Calculated properties

## Nb1 Te1 in #194
r²SCAN results
density: 8.462 g/cm³
mean distance to the nearest neighbour: 2.813 Å
lattice constant a: 3.682 Å
lattice constant c: 7.373 Å
mean distance from the Te site to its 6 nearest neighbours: 2.813 Å